First-principles data

A-type La₂O₃, O vacancy next to an Al substitutional on La, charge state 0, 4-coordinated O site, C1 but close to Cs symmetry / PBEsol at r2SCAN's lattice / mean distance from Al to 3 O neighbours (for the defect's Al): 1.871 Å
CdTe, Mg substitutional on Cd / HSE06 / distance from the Mg atom to its nearest neighbour, Te (charge 0): 2.77 Å / displacement of the Mg atom from the lattice site (charge 0): 0.03 Å